Simulation summary

LAK on r2SCAN geometries predicts that an In atom (bonded to 6 O at 2.10 to 2.60 Å) in amorphous In-Ga oxide (In:Ga = 2:1) (defect-free, quenched sample 3) (remark: such values missed their lab check, which had only other elements; a learned potential made the glass) has a quadrupole coupling C_Q of ¹¹⁵In of 116 MHz.

r2SCAN+rVV10 predicts that a 3-atom Fe cluster on the clean TiSi2 (C54) (001) surface (lowest energy found, reactions with the surface allowed) (remark: this method missed its lab check; may include a change of the surface itself; it reacts with the surface, and a lower structure may well be missing; its magnetic state differs between methods; the thin slab distorts; the surface is metastable, as it has a lower form) has a binding energy per atom against isolated adatoms (positive if bound) of 0.07 eV, an energy per atom relative to the bulk metal of -0.20 eV and a binding energy per atom against free atoms (positive if bound) of 5.09 eV.

rev-vdW-DF2 gives a layer of O adatoms on Co/Si-terminated CoSi2(110) (oxygen coverage 4.9 nm⁻²) (remark: this method missed its lab check on pure metals) a mean adsorption energy per O atom (O taken from gaseous H2O minus H2, negative if exothermic) of -1.19 eV.

DFT (r2SCAN) predicts that Sn diffusing by the vacancy mechanism in dinickel silicide (Pnma) (replacing nickel, paired with a nickel vacancy, b the shortest and c the longest axis) has a Bader charge of Sn (at the transition state) of 0.43 e, a magnetic moment of Sn (at the transition state) of 0 μB, a relaxation volume (at the transition state) of 13.3 Å³, a shortest Sn-Ni distance (at the transition state) of 2.52 Å and a shortest Sn-Si distance (at the transition state) of 2.58 Å.